crystal  space group  case  method  result  lab value
orthorhombic Li2NiO2  -  -  r2SCAN meta-GGA  theoretical density 3.77 g/cm³; energy above the convex hull of competing phases -27 meV atom⁻¹; E_coh 4.38 eV atom⁻¹  -
Si4As2S11  Cm  -  r2SCAN meta-GGA  theoretical density 1.88 g/cm³; energy above the convex hull of competing phases 47 meV atom⁻¹; E_coh 3.89 eV atom⁻¹  -
CaTe (calcium telluride)  P63/mmc  no spin  DFT (PBE)  theoretical density 4.18 g/cm³; E_coh 3.68 eV atom⁻¹  CaTe (B1, Fm-3m): density 4.33 g/cm³; CaTe (Fm-3m): cohesive energy 662 kJ/mol (heats of formation)
Mn2RuO6  P42/mnm  -  r2SCAN+U  theoretical density 5.75 g/cm³; energy above the convex hull of competing phases -8 meV atom⁻¹; DOS at E_F 0.16 per eV per atom  -
kesterite Ag2FeSnS4  -  -  r2SCAN meta-GGA  theoretical density 4.69 g/cm³; E_coh 3.58 eV atom⁻¹  Ag2FeSnS4 (hocartite, I-42m): density 4.77 g/cm³ (calculated for ideal formula, X-ray cell)
Ti3Pt3ZnSb2  P3m1  -  r2SCAN meta-GGA  theoretical density 9.98 g/cm³; E_coh 5.00 eV atom⁻¹  -
BaSrZrO4  Aem2  -  r2SCAN meta-GGA  theoretical density 5.56 g/cm³; E_coh 6.36 eV atom⁻¹  -
Bi2HfO4Se  P4/mmm  -  r2SCAN+rVV10  theoretical density 10.09 g/cm³; energy above the convex hull of competing phases 70 meV atom⁻¹; E_coh 5.31 eV atom⁻¹  -